{"compound": "gas-phase reaction SnCl(OH)3 → SnCl(OH)2 + OH", "method": "ωB97M-V//PBE0-D3(BJ) in PySCF", "remark": "not checked against measurements", "bond dissociation enthalpy (BDE) at 298 K [kJ mol⁻¹]": 359.3}
{"compound": "gas-phase reaction SnHEt3 → SnEt3 + H", "method": "PBE0-D3(BJ)", "bond dissociation enthalpy (BDE) at 298 K [kJ mol⁻¹]": 304.4, "entropy of reaction, ΔS_rxn (T = 298 K, P = 1 bar) [J/(mol K)]": 109}
{"compound": "gas-phase reaction Ru(CO)3(tBu-dad) → Ru(CO)3 + tBu-dad", "system": "tBu-dad: 1,4-di-tert-butyl-1,4-diazabutadiene", "method": "ωB97M-V//PBE0-D3(BJ)", "remark": "not checked against measurements; unsure, as CCSD(T) disagrees", "bond dissociation enthalpy (BDE) at 298 K [kJ mol⁻¹]": 237.7, "Gibbs free energy of reaction at 298 K and 1 bar [kJ mol⁻¹]": 170, "Gibbs free energy of reaction at 500 K and 1 bar [kJ mol⁻¹]": 124, "Gibbs free energy of reaction at 700 K and 1 bar [kJ mol⁻¹]": 79}
{"compound": "gas-phase reaction Ta(SiCl3)Cl4 → TaCl4 + SiCl3", "method": "PBE0-D3(BJ)", "remark": "not checked against measurements", "bond dissociation enthalpy (BDE) at 298 K [kJ mol⁻¹]": 184.8, "entropy of reaction, ΔS_rxn (T = 298 K, P = 1 bar) [J/(mol K)]": 186}